HfO2:Ca (3.12 cat%) in the monoclinic P21/c phase with compensating V_O on 1.56% of sites, lattice-matched to the polar phase's (001) plane under +1% biaxial strain, own minimum-energy orientation, cation disorder from a single Hf31CaO63 SQS | r2SCAN meta-GGA (remark: not checked against measurements) | calculated band-gap energy (counting any defect levels) 4.4 eV
one Rh atom on a free-standing octahedral (1T) ZrS2 monolayer missing one S atom from its upper face, TS for passing through the sheet | r2SCAN+rVV10 (remark: the spin state depends on the k-mesh) | Rh magnetic moment (Hirshfeld) 0.07 Bohr magnetons | M_tot 1 Bohr magnetons
H at the Cu Σ3 (112)[1-10] symmetric tilt GB (fcc), solute coverage of one atom per 0.63 nm² | RPBE (remark: the same calculation in r2SCAN missed its lab check) | segregation energy at the most stable site, relative to an interstitial site in bulk Cu (negative = favorable segregation) -0.05 eV
YAl3N4 in Cm, Zr dopant on an Al site (ZrAl), ordered alloy, Wyckoff position 2a, coordinated by 4 N at an average distance of 1.95 Å | DD-RSH-CAM (remark: this method missed its lab check on levels) | zero-phonon line (ZPL) for hole capture at q = 0 4.01 eV | lattice relaxation energy for hole capture by the 0 charge state 0.88 eV | ⟨ħω⟩ (h⁺ capture, initial q = 0) 66 meV | HR factor S, lower limit (h⁺ capture, charge state 0) 13.3 | classical activation barrier to radiationless hole capture at a centre of charge 0 2.76 eV | photoluminescence peak energy for radiative recombination of a valence-band hole with the defect in charge state 0 3.13 eV
the aqueous cleavage of the Ga-Sb bond of Ga(OH)2(H2O)-SbH2 (a cluster model of GaSb) by HF, 3 further explicit waters, etchant at 1 mol/L, a path on which the metal first binds the new group | ωB97M-V/SMD//B3LYP-D4 (remark: this method missed its lab check; includes the metal's uptake of water; the metal may hold too few waters) | relative Gibbs energy of the pre-reactive complex (25 °C, separated reactants as zero) -3.9 kJ mol⁻¹ | Gibbs energy of the first transition state relative to the separated reactants (Ga-F forms, Ga-O breaks and 3 H transfers, 25 °C) 24.5 kJ/mol | Gibbs free energy at 25 °C of intermediate Int1 (after the metal binds a new ligand other than water, before bond cleavage) referenced to the infinitely separated reactants -29.3 kJ mol⁻¹ | G_rel(TS2) at 25 °C (Ga–Sb bond rupture, isolated reactants = 0) 76.8 kJ mol⁻¹ | Gibbs energy of the second intermediate relative to the separated reactants (with the bond broken and a new group other than water on the metal, 25 °C) 73.2 kJ/mol | ΔG‡ for H transfer via TS3 measured from the separated reactants at 25 °C 79.5 kJ mol⁻¹
NiPdGe in P4/nmm, structure optimized with r2SCAN | r2SCAN+SOC + Boltzmann transport with a constant mean free path (remark: not checked against measurements) | Δρ⊥/ρ0 (orbital, averaged over three axes, Bλ = 100 T·nm) 1.4 % | Δρ⊥/ρ0 (orbital, averaged over three axes, Bλ = 1000 T·nm) 51 % | ordinary (orbital) longitudinal magnetoresistance averaged over three axes at a field–mean-free-path product of 100 T nm 0.93 % | ordinary (orbital) longitudinal magnetoresistance averaged over three axes at a field–mean-free-path product of 1000 T nm 30 %
amorphous InGaZnO4, O atom (neighbours Ga at 1.83 Å (which has 4 O), Zn at 2.04 Å (4 O), Zn at 2.11 Å (4 O), In at 2.33 Å (6 O); 2.58 Å from the defect) at interstitial H (charge 0; as H on metal; nearest metals Zn at 1.7 Å, Zn at 2.7 Å, Zn at 2.8 Å, Ga at 2.9 Å and Zn at 3.0 Å) | HSE06 on r2SCAN geometries (remark: a learned potential made the glass; this form is never the stable one in HSE06) | s-channel spin population in the atom's projector augmented-wave sphere 0.003 electrons | p-orbital spin population in the atom's PAW sphere 0.051 electrons
CaCu4In in F-43m, structure optimized with r2SCAN | PBEsol + Boltzmann transport with a constant relaxation time (remark: the same calculation in r2SCAN missed its lab check on Hall coefficients for a constant mean free path; the mean Hall coefficient's sign depends on the scattering that is assumed) | ordinary Hall coefficient R0 in the weak-field limit at 295 K (negative for electron-like carriers) -0.199 ×10⁻¹⁰ m³/C